Simulation summary

compound	space group	case	theory	remark	result
Al2PAs	P3m1	-	DFT (PBEsol)	-	bulk modulus 79 GPa
Hg2SSe	Amm2	-	MACE-MPA-0 (machine-learned potential)	doubtful: it includes the strain energy of another functional's geometry	formation energy 0.06 eV/atom
ScTaO4	P-4m2	at 8 GPa	DFT (LDA)	doubtful	mean distance to the nearest neighbour 2.002 Å
CuPt-ordered Ga2PAs	R3m	+1.5% uniaxial strain along [0001]	DFT (PBE)	-	lattice constant a 3.967 Å; lattice constant c 19.79 Å; density 4.532 g/cm³; mean distance to the nearest neighbour 2.423 Å; shortest distance from P to its first shell of neighbours 2.406 Å; longest distance from P to its first shell of neighbours 2.422 Å